DFT results

Task: estimate the DFT-r2SCAN result for rhombohedral CdMgS₂ (space group R3m).
Answer: mean energy of the longitudinal polar phonons 42 meV

Task: estimate the DFT-r2SCAN result for rhombohedral Cu₃SSe₃Ta (space group R3m).
Answer: mean energy of the longitudinal polar phonons 35 meV

Task: estimate the r2SCAN+rVV10 and r2SCAN result for orthorhombic AuKSe (space group Cmcm).
Answer: mean energy of the longitudinal polar phonons 16 meV

Q: What does DFT-r2SCAN give for Ag2CdGeS4 (space group Pna21)?
A: The mean energy of the longitudinal polar phonons is 31 meV.

Task: estimate the DFT-r2SCAN result for monoclinic Dy₂OS₂ (space group P2₁/c).
Answer: mean energy of the longitudinal polar phonons 44 meV

Q: What does DFT-r2SCAN give for TbN (space group Fm-3m)?
A: The mean energy of the longitudinal polar phonons is 63 meV.

Task: estimate the DFT-r2SCAN result for tetragonal MgSe₄Zn₃ (space group I4̄2m).
Answer: mean energy of the longitudinal polar phonons 33 meV

Task: estimate the DFT-r2SCAN result for tetragonal Ge₂O₇Sr₃ (space group I4/mmm).
Answer: mean energy of the longitudinal polar phonons 71 meV

Task: estimate the r2SCAN+rVV10 and r2SCAN result for Cu2Al2Te3S (space group C2).
Answer: mean energy of the longitudinal polar phonons 39 meV

Task: estimate the DFT-r2SCAN result for SrSnB2S6 (space group R-3).
Answer: mean energy of the longitudinal polar phonons 23 meV

Q: What does r2SCAN+rVV10 and r2SCAN give for monoclinic BiLaSe₃ (space group P2₁/m)?
A: The mean energy of the longitudinal polar phonons is 21 meV.

Q: What does r2SCAN+rVV10 and r2SCAN give for trigonal Ba₃SSe₂ (space group P3̄m1)?
A: The mean energy of the longitudinal polar phonons is 25 meV.

Task: estimate the DFT-r2SCAN result for monoclinic BaN₁₀Si₇ (space group Pc).
Answer: mean energy of the longitudinal polar phonons 53 meV

Q: What does DFT-r2SCAN give for monoclinic CuScSe₃Sr (space group P2₁/m)?
A: The mean energy of the longitudinal polar phonons is 28 meV.

Task: estimate the DFT-r2SCAN result for tetragonal LaO₂SSc (space group P4mm).
Answer: mean energy of the longitudinal polar phonons 61 meV

Q: What does DFT-r2SCAN give for monoclinic LiNb₃O₈ (space group P2₁/c)?
A: The mean energy of the longitudinal polar phonons is 82 meV.

Q: What does r2SCAN+rVV10 and r2SCAN give for monoclinic BiS₂ (space group C2/m)?
A: The mean energy of the longitudinal polar phonons is 24 meV.

Q: What does DFT-r2SCAN give for tetragonal Cu₂O₈Sr₅ (space group I4/mmm)?
A: The mean energy of the longitudinal polar phonons is 45 meV.

Q: What does r2SCAN+rVV10 and r2SCAN give for tetragonal GaInSe₄Zn (space group I4̄)?
A: The mean energy of the longitudinal polar phonons is 28 meV.

Q: What does DFT-r2SCAN give for monoclinic Cu₂Se₃Zr (space group C2/m)?
A: The mean energy of the longitudinal polar phonons is 24 meV.

Task: estimate the DFT-r2SCAN result for SrMgNiH4 (space group P213).
Answer: mean energy of the longitudinal polar phonons 34 meV

Task: estimate the DFT-r2SCAN result for chalcopyrite AlGaN₂.
Answer: mean energy of the longitudinal polar phonons 99 meV

Q: What does DFT-r2SCAN give for tetragonal Cu₂Se₄SiZn (space group I4̄2m)?
A: The mean energy of the longitudinal polar phonons is 30 meV.

Task: estimate the DFT-r2SCAN result for triclinic GaPS₃Se (space group P1).
Answer: mean energy of the longitudinal polar phonons 35 meV

Task: estimate the DFT-r2SCAN result for ilmenite-type O₃TiZn (space group R3̄).
Answer: mean energy of the longitudinal polar phonons 78 meV

Q: What does DFT-r2SCAN give for LaCu2ScO2Se2 (space group P4mm)?
A: The mean energy of the longitudinal polar phonons is 30 meV.

Q: What does DFT-r2SCAN give for Ga5As3S3 (space group Pmm2)?
A: The mean energy of the longitudinal polar phonons is 33 meV.

Task: estimate the DFT-r2SCAN result for cubic CoGeMnTi (space group F4̄3m).
Answer: mean energy of the longitudinal polar phonons 45 meV

Task: estimate the r2SCAN+rVV10 and r2SCAN result for chalcopyrite InLiTe₂.
Answer: mean energy of the longitudinal polar phonons 22 meV

Q: What does r2SCAN+rVV10 and r2SCAN give for monoclinic GeP₂Sr₂ (space group P2₁/c)?
A: The mean energy of the longitudinal polar phonons is 29 meV.

Q: What does DFT-r2SCAN give for ZrOS (space group P213)?
A: The mean energy of the longitudinal polar phonons is 60 meV.

Q: What does DFT-r2SCAN give for rock-salt GaN (space group Fm-3m)?
A: The mean energy of the longitudinal polar phonons is 83 meV.